First-principles data

orthorhombic intermetallic TiMo (#65) / GGA-PBE (remark: doubtful: it includes the strain energy of another functional's geometry) / ΔEf: -0.04 eV per atom
trigonal ordered Si0.75Ge0.25 (#156) / GGA-PBEsol / ΔEf: 0.02 eV per atom
In3Ga2Te3Se2 (C2/m) / GGA-PBEsol (remark: doubtful: it includes the strain energy of another functional's geometry) / ΔEf: -0.30 eV per atom
monoclinic cadmium zinc mercury telluride Cd4ZnHgTe6 (#6) / PBEsol+D3 / ΔEf: -0.22 eV per atom
monoclinic ordered Ta0.5Nb0.5P (#7) / GGA-PBE (remark: doubtful: it includes the strain energy of another functional's geometry) / ΔEf: -1.01 eV per atom
rhombohedral scandium gallium oxide Sc3GaO6 (#148) / MACE-MPA-0 (machine-learned potential) / ΔEf: -3.17 eV per atom
In4GaP5 (Imm2) / PET-OMAD-S (machine-learned potential) / ΔEf: -0.23 eV per atom
tetragonal sodium calcium vanadium oxide Na2CaV4O12 (#125) / DFT-LDA (remark: doubtful: it includes the strain energy of another functional's geometry) / ΔEf: -2.71 eV per atom